α-cristobalite SiO₂(101) surface with 4.9 single silanol groups per nm², C atom (in a molecule with no bond to the surface; bonded to 3 H and C; one of 2 alike) of intact adsorbed Hf(MeCp)2Me(OMe), surface concentration Γ = 0.61 nm⁻²; PBEsol ΔSCF on r²SCAN+rVV10 geometries (remark: not checked against measurements); core-level C 1s binding-energy shift (relative to C bonded to 3 H and C in gaseous Hf(MeCp)2Me(OMe)) -0.29 eV